## trigonal HfSSe [P-3m1, trigonal]
rev-vdW-DF2 results
lattice constant a: 3.673 Å
lattice constant c: 12.00 Å
density: 6.858 g/cm³
mean distance to the nearest neighbour: 2.586 Å
measured: a = 3.694 Å (CdI2 type)

## cubic TiSiO4 [F-43m, cubic]
DFT (PBE) results
computed smallest direct gap: 4.196 eV